Calculated properties

compound  space group  case  experimental value  functional  remark  result
hexagonal zirconium mononitride  P6_3/mmc  (10-10) surface, d_slab = 8.3 Å  ZrN (Fm-3m): work function = 3.9 eV  DFT-PBE  -  vacuum work function 3.93 eV
monoclinic ordered CoNiSi0.5Ge0.5  Pm  neutral Co antisite on the Ge site (next to 6 Co and 4 Ni), relative to the pure elements, supercell of 24 atoms  -  DFT-PBE  -  formation energy 1.30 eV
alpha-gallium(III) oxide  R-3c  (0001) surface, d_slab = 13.4 Å  -  DFT-PBE  doubtful: it includes the strain energy of another functional's geometry  surface energy 1.56 J/m2
monoclinic Al11GeH36  C2/m  -  -  revPBE  doubtful  maximum atom-resolved spin moment 0.039 Bohr magnetons
MgAl2  Cmcm  Ni substituting for Al (next to 6 Al and 6 Mg), 1 in 24  -  DFT-PBE  -  DOS within ~0.4 eV of EF 0.420 states/eV per atom
trigonal selenium  P3_121  neutral Li interstitial, relative to the pure elements, supercell of 27 atoms  -  AM05  doubtful: it includes the strain energy of another functional's geometry  formation energy -0.21 eV
tetragonal ZrTi2N2O  I4mm  (110) surface, d_slab = 6.6 Å  -  DFT-r2SCAN  -  DOS within ~0.2 eV of EF 0.435 states/eV per atom
monoclinic PdAu2AgCu2Sn2  Pm  -  -  PET-OMAD-S (machine-learned potential)  -  Voigt–Reuss–Hill shear modulus 27.12 GPa; isotropic Young's modulus in the Voigt–Reuss–Hill (VRH) scheme 75.28 GPa; ω_max(Γ) of the simulation cell 179.4 cm-1; mixing enthalpy with respect to Pm Pd3AgCu2Sn2 and Pm Au3AgCu2Sn2 -12.05 meV per atom; Poisson's ratio (Hill) 0.388; vL (polycrystal) 3.475 km s⁻¹
Al3P2As  P3m1  (11-20) surface, 7.8 Å film  -  DFT-HSE06  -  calculated Eg^dir 2.144 eV
orthorhombic ordered Ge0.8Si0.2  Imma  neutral Si self-interstitial, 30-atom supercell, Si-rich conditions  -  DFT-PBEsol  -  formation energy 3.00 eV
monoclinic ZrSnTe4  P2/m  neutral Te antisite on the Sn site, relative to the pure elements, supercell of 24 atoms  -  PET-OMAD-S (machine-learned potential)  doubtful: it includes the strain energy of another functional's geometry  formation energy 0.60 eV
W2MoS3Se3  Cm  sheet, 1 layer  -  PBE+D3(BJ)  doubtful  electron affinity (EA) 3.83 eV